Simulation summary

Compound, Space group, System, Functional, Result
LiSr3IrO6, R-3c, -, vdW-DF, density of states N(E) averaged over approximately EF ± 0.4 eV 0.391 states/eV per atom; spin polarisation in the vicinity of the Fermi level -55.13 %; largest atomic spin magnetic moment 1.033 Bohr magnetons
Ta2Mo13, P-1, "neutral Mo vacancy (site 4 of 7), 30-atom cell", HSE06, density of states N(E) averaged over approximately EF ± 0.4 eV 0.477 states/eV per atom